Calculated properties

formula & system & theory & remark & distance from the vacancy site to its 4 nearest P neighbors [angstrom] \\
\hline
zinc-blende AlP & vacancy on Al's site, defect charge of -3 & r²SCAN & a lower structure may have been missed; this charge state may not be the stable one & 2.23 \\